Simulation summary

trigonal HfW4Se10 (hafnium tungsten selenide) (P-3m1, no. 164) by rMS-RPBEl (remark: doubtful: it includes the strain energy of another functional's geometry) -> formation energy per atom -0.33 eV per atom
triclinic Cd2HgZnS4 (cadmium mercury zinc sulfide) (P1, no. 1) by r2SCAN -> formation energy per atom -0.68 eV per atom
orthorhombic Cu-W compound CuW3 (Immm, no. 71) by PBEsol -> formation energy per atom 0.35 eV per atom
orthorhombic Fe-Pt-Mn compound Fe5Pt4Mn (Pmmm, no. 47) by r2SCAN (remark: doubtful: it includes the strain energy of another functional's geometry) -> formation energy per atom -0.23 eV per atom
rhombohedral LaInSeTe (R3m, no. 160) by BLYP -> formation energy per atom -1.36 eV per atom
Mg3In2Sn3 (Immm) by rSCAN (remark: doubtful: it includes the strain energy of another functional's geometry) -> formation energy per atom -0.05 eV per atom
hexagonal Cs5KP2 (cesium potassium phosphide) (P-6m2, no. 187) by LAK (remark: doubtful: it includes the strain energy of another functional's geometry) -> formation energy per atom -0.27 eV per atom
monoclinic Ge2PN3 (P2_1, no. 4) by LDA (remark: doubtful: it includes the strain energy of another functional's geometry) -> formation energy per atom -0.05 eV per atom
triclinic C13H6Te12 (P-1, no. 2) by PET-MAD-S 1.6 (machine-learned potential) (remark: doubtful: it includes the strain energy of another functional's geometry) -> formation energy per atom 0.54 eV per atom
CrB-type LaGa by HSE06 -> formation energy per atom -0.70 eV per atom
tetragonal YIrSi3 (yttrium iridium silicide) (I4mm, no. 107) by r2SCAN -> formation energy per atom -0.83 eV per atom
Ru2CoCu5 (P3m1) by PBEsol -> formation energy per atom 0.17 eV per atom